{"compound": "low-density non-crystalline InGaZnO4 (mass density 5.24 g/cm³)", "system": "Ga atom (bonded to 4 O; 3.03 Å from the defect) at interstitial H (charge -1; as a hydroxyl; nearest metals Zn at 2.6 Å, In at 2.7 Å, In at 2.7 Å, Ga at 3.0 Å and Ga at 3.3 Å)", "method": "HSE06 on r2SCAN geometries", "remark": "such values missed their lab check; a learned potential made the glass; metals trap two of the electrons, and in HSE06 such forms are almost never as stable as charge +1; includes a lasting rearrangement of the glass", "⁷¹Ga NMR quadrupolar coupling parameter C_Q [MHz]": 22.3}